Relaxed structures from a DFT study of SiF adsorbed on Si-terminated HfSi(210) (axes b < c < a)

They can include metastable forms and reference structures, such as a clean host or a free molecule. Learned potentials proposed many of the starting structures, and made any amorphous part.

A slab (FHf24Si25), relaxed in rev-vdW-DF2 with the first 20 atoms held:
50
Lattice="11.48 0 0 -4.7718 9.3161 0 0 0 22.5" pbc="T T F"
Si 0.788 1.233 6
Si 4.815 4.577 6
Si -1.598 5.891 6
Si 2.429 9.235 6
Hf 9.566 1.217 6.156
Hf 3.223 2.393 6.156
Hf 7.18 5.875 6.156
Hf 0.837 7.051 6.156
Hf 6.514 2.595 6.669
Hf 0.172 3.771 6.669
Hf 4.129 7.253 6.669
Hf -2.214 8.428 6.669
Si 4.923 0.411 6.825
Si 8.95 3.754 6.825
Si 2.537 5.069 6.825
Si 6.564 8.412 6.825
Si 2.329 3.303 8.543
Si 7.395 4.618 8.543
Si -0.057 7.961 8.543
Si 5.009 9.276 8.543
Hf 2.297 9.268 8.745
Hf 0.745 1.101 8.756
Hf 4.687 4.615 8.756
Hf -1.647 5.768 8.765
Hf 4.022 1.337 9.245
Hf 9.179 2.486 9.237
Hf 1.642 5.995 9.247
Si 6.454 2.521 9.345
Si 0.08 3.761 9.347
Hf 6.798 7.148 9.252
Si 4.069 7.18 9.358
Si -2.299 8.42 9.386
Hf 2.254 3.351 11.181
Hf 7.402 4.498 11.17
Hf -0.128 8 11.187
Hf 5.005 9.194 11.202
Si -0.146 2.107 11.284
Si -2.494 6.734 11.338
Si 2.571 7.983 11.335
Si 4.967 3.328 11.352
Hf 6.753 1.248 11.621
Hf -0.785 4.745 11.629
Hf 4.336 5.894 11.629
Hf 1.574 0.098 11.773
Si 4.02 1.206 12.049
Si 9.05 2.556 12.044
Si 1.606 5.855 12.071
Si 6.697 7.044 12.073
Si 6.135 8.742 13.617
F 1.122 0.131 13.881

A slab (FHf24Si25), relaxed in rev-vdW-DF2 with the first 20 atoms held:
50
Lattice="11.48 0 0 -4.7718 9.3161 0 0 0 22.5" pbc="T T F"
Si 0.788 1.233 6
Si 4.815 4.577 6
Si -1.598 5.891 6
Si 2.429 9.235 6
Hf 9.566 1.217 6.156
Hf 3.223 2.393 6.156
Hf 7.18 5.875 6.156
Hf 0.837 7.051 6.156
Hf 6.514 2.595 6.669
Hf 0.172 3.771 6.669
Hf 4.129 7.253 6.669
Hf -2.214 8.428 6.669
Si 4.923 0.411 6.825
Si 8.95 3.754 6.825
Si 2.537 5.069 6.825
Si 6.564 8.412 6.825
Si 2.329 3.303 8.543
Si 7.395 4.618 8.543
Si -0.057 7.961 8.543
Si 5.009 9.276 8.543
Hf 0.738 1.112 8.764
Hf 4.684 4.615 8.752
Hf -1.646 5.774 8.757
Hf 2.302 9.287 8.752
Hf 4.035 1.341 9.244
Hf 1.639 5.994 9.231
Hf 6.799 7.132 9.235
Hf 9.172 2.483 9.261
Si 0.072 3.759 9.349
Si 4.066 7.19 9.346
Si 6.45 2.534 9.391
Si -2.309 8.424 9.354
Hf 2.244 3.344 11.179
Hf 7.349 4.576 11.172
Hf -0.143 8.01 11.18
Hf 4.972 9.177 11.209
Si -0.151 2.092 11.347
Si -2.531 6.751 11.348
Si 2.556 7.973 11.285
Si 4.952 3.324 11.352
Hf 1.585 0.1 11.635
Hf -0.754 4.798 11.613
Hf 4.367 5.904 11.619
Hf 6.766 1.235 11.768
Si 6.661 7.204 12.05
Si 3.978 1.195 12.056
Si 9.065 2.724 12.1
Si 1.634 5.872 12.059
Si 8.999 0.877 13.647
F 7.163 1 13.865

A slab (FHf24Si25), relaxed in rev-vdW-DF2 with the first 20 atoms held:
50
Lattice="11.48 0 0 -4.7718 9.3161 0 0 0 22.5" pbc="T T F"
Si 0.788 1.233 6
Si 4.815 4.577 6
Si -1.598 5.891 6
Si 2.429 9.235 6
Hf 9.566 1.217 6.156
Hf 3.223 2.393 6.156
Hf 7.18 5.875 6.156
Hf 0.837 7.051 6.156
Hf 6.514 2.595 6.669
Hf 0.172 3.771 6.669
Hf 4.129 7.253 6.669
Hf -2.214 8.428 6.669
Si 4.923 0.411 6.825
Si 8.95 3.754 6.825
Si 2.537 5.069 6.825
Si 6.564 8.412 6.825
Si 2.329 3.303 8.543
Si 7.395 4.618 8.543
Si -0.057 7.961 8.543
Si 5.009 9.276 8.543
Hf 4.686 4.612 8.74
Hf 2.3 9.271 8.749
Hf 0.734 1.105 8.756
Hf -1.649 5.764 8.762
Hf 4.03 1.333 9.231
Hf 6.795 7.147 9.243
Hf 9.178 2.485 9.258
Hf 1.653 5.991 9.267
Si -2.307 8.417 9.349
Si 6.45 2.523 9.357
Si 0.072 3.759 9.351
Si 4.07 7.185 9.378
Hf 2.219 3.317 11.18
Hf 7.383 4.522 11.192
Hf -0.148 8.014 11.18
Hf 4.987 9.193 11.189
Si 4.97 3.303 11.276
Si -2.527 6.734 11.344
Si 2.576 7.996 11.322
Si -0.159 2.067 11.353
Hf 1.6 0.091 11.627
Hf 6.737 1.233 11.625
Hf -0.806 4.724 11.644
Hf 4.375 5.903 11.703
Si 4.003 1.186 12.05
Si 9.03 2.531 12.075
Si 1.541 5.9 12.056
Si 6.676 7.209 12.061
Si 3.051 4.669 13.511
F 2.425 4.34 14.972

A slab (FHf24Si25), relaxed in rev-vdW-DF2 with the first 20 atoms held:
50
Lattice="11.48 0 0 -4.7718 9.3161 0 0 0 22.5" pbc="T T F"
Si 0.788 1.233 6
Si 4.815 4.577 6
Si -1.598 5.891 6
Si 2.429 9.235 6
Hf 9.566 1.217 6.156
Hf 3.223 2.393 6.156
Hf 7.18 5.875 6.156
Hf 0.837 7.051 6.156
Hf 6.514 2.595 6.669
Hf 0.172 3.771 6.669
Hf 4.129 7.253 6.669
Hf -2.214 8.428 6.669
Si 4.923 0.411 6.825
Si 8.95 3.754 6.825
Si 2.537 5.069 6.825
Si 6.564 8.412 6.825
Si 2.329 3.303 8.543
Si 7.395 4.618 8.543
Si -0.057 7.961 8.543
Si 5.009 9.276 8.543
Hf 4.692 4.658 8.69
Hf 2.311 9.24 8.732
Hf 0.743 1.112 8.759
Hf -1.652 5.77 8.761
Hf 4.028 1.304 9.217
Hf 9.203 2.482 9.248
Hf 1.648 6.007 9.235
Hf 6.792 7.144 9.249
Si 0.075 3.774 9.343
Si 6.509 2.464 9.395
Si 4.079 7.186 9.404
Si -2.32 8.41 9.352
Si 4.873 3.297 10.897
Hf 2.232 3.371 11.209
Hf 7.304 4.501 11.246
Hf -0.162 8.02 11.187
Hf 5.009 9.198 11.193
Si -0.135 2.094 11.334
Si 2.567 7.986 11.321
Si -2.56 6.726 11.352
Hf 1.573 0.079 11.625
Hf -0.792 4.759 11.624
Hf 4.35 5.803 11.686
Si 9.083 2.567 12.025
Si 6.631 7.21 12.05
Si 3.934 1.251 12.09
Hf 6.713 1.254 12.09
Si 1.581 5.896 12.057
Si 5.18 3.504 13.162
F 6.977 0.695 13.906
